First-principles data

With r2SCAN+rVV10+SOC, we obtain for a 2D form of InSbTe3 (space group Pnma) (3 layers) a valence band maximum below the vacuum level of 5.03 eV.

Calculations on the (010) face of Pb2S3Sn (space group Pmmn) (12.4 Å film) with LDA yield a valence band maximum below the vacuum level of 4.64 eV.

Calculations on the (010) face of AuBaSbTe3 (space group P2_1/m) (4.4 Å film) with HSEsol yield a valence band maximum below the vacuum level of 4.98 eV.

Calculations on the (110) face of MoN3Y (space group Pmc2_1) (12.1 Å film) with r2SCAN+D3(BJ) yield a valence band maximum below the vacuum level of 6.13 eV.

Calculations on the (001) face of Ge5Si (space group P2_1/m) (9.7 Å film, hydrogen-capped) with HSE yield a valence band maximum below the vacuum level of 4.76 eV.

With HSE, we obtain for the (001) surface of TlFeBr3 (space group Pnma) (22.6 Å film) a valence band maximum below the vacuum level of 6.54 eV.

Calculations on the (010) face of cesium metavanadate (space group Pbcm) (18.2 Å film) with LDA yield a valence band maximum below the vacuum level of 6.00 eV.

With HSE, we obtain for the (11-20) face of C3SiTiW (space group P3m1) (4.7 Å film) a valence band maximum below the vacuum level of 4.52 eV.